GGA-PBEsol gives the (100) facet of orthorhombic GaAlO3 (#31) (10.7 Å thick film) an avg. NN distance rNN of 1.737 Å, a slab thickness d between the centres of the outermost atoms of 10.28 Å and a shortest interatomic contact of 1.676 Å.
DFT-LDA gives the (001) facet of face-centered cubic Ru (13.2 Å thick film) (remark: doubtful: it includes the strain energy of another functional's geometry) a surface energy per unit area of 3.70 J/m2.
vdW-DF gives the (010) surface of Ga4AlAs5 (Cm) (8.2 Å film) a calculated lowest direct band-gap energy E_dir of 1.380 eV. Experiment gives Al0.2Ga0.8As (alloy, F-43m) a band gap of 1.7 eV (film, host layers of quantum well solar cell).
GGA-PBEsol predicts that a neutral H interstitial in layered LiCoO2 (R-3m) (28-atom cell, from the pure elements) has a defect formation enthalpy ΔHf of 1.42 eV.
WC predicts that a neutral Y monovacancy (V_Y) (site 2 of 2) in tetragonal LaY3P4 (#139) (32-site supercell) has a density of states within about 0.4 eV of the Fermi energy of 0.341 states/eV per atom.
PBE+D3(BJ) predicts that In4AlGa3S3Se5 (Pm) has a directionally averaged hole effective mass (harmonic mean) of 0.238 m_e and an excess enthalpy over a mechanical mixture of Pm In4Ga4S3Se5 and Pm In4Al4S3Se5 of -0.524 meV atom⁻¹.
PBE+D3(BJ) predicts that a sheet of hexagonal MoSSe (#186) (4L) has an avg. NN distance rNN of 2.445 Å, a thickness between the outermost atoms of 21.89 Å and a mean layer spacing of 6.214 Å.
GGA-PBEsol predicts that rhombohedral Sn2ZrTiO6 (#160) has an average electron effective mass of 1.30 m_e.